Calculated properties

TM run on Be3CdZn3S7 (beryllium cadmium zinc sulfide) (space group R3m), neutral Be vacancy (site 1 of 3), 42-atom cell (remark: doubtful: the moment doesn't fit the electron count, so bands are partly filled on this k-mesh) finished: net spin moment of the cell = 1.743 μB, largest spin moment on one atom = 0.228 μB
LDA run on Ge2S3Se (space group Cm), I substituting for Se, 16.7% I (remark: doubtful: the moment doesn't fit the electron count, so bands are partly filled on this k-mesh) finished: net spin moment of the cell = 0.561 μB, largest spin moment on one atom = 0.106 μB
GGA-PBEsol run on PdCuGaO4 (palladium copper gallium oxide) (space group Imma), neutral antisite Ga on the Cu sublattice, 28-atom cell (remark: doubtful) finished: net spin moment of the cell = 0.118 μB, largest spin moment on one atom = 0.022 μB
LDA run on MgZnMo2N4 (magnesium zinc molybdenum nitride) (space group P-3m1), neutral Mo vacancy, 32-atom cell (remark: doubtful) finished: net spin moment of the cell = 0.124 μB, largest spin moment on one atom = 0.025 μB
mBEEF run on Cd6S4SeTe (space group R3), neutral Cd vacancy (next to 4 S), 24-atom cell (remark: doubtful: the moment doesn't fit the electron count, so bands are partly filled on this k-mesh) finished: net spin moment of the cell = 0.735 μB, largest spin moment on one atom = 0.119 μB
GGA-PBEsol run on Na2AgSbCl6 (space group R3), Ag-site Mg, 1 in 4 (remark: doubtful) finished: net spin moment of the cell = 0.091 μB, largest spin moment on one atom = 0.010 μB
r²SCAN run on CuPbF6 (copper lead fluoride) (space group P-1), Cu-site Al, 1 in 4 finished: net spin moment of the cell = 2 μB, largest spin moment on one atom = 0.766 μB
GGA-PBEsol run on BaSrBiAt (space group R3m), Sr-site K, 1 in 7 (remark: doubtful) finished: net spin moment of the cell = 0.500 μB, largest spin moment on one atom = 0.071 μB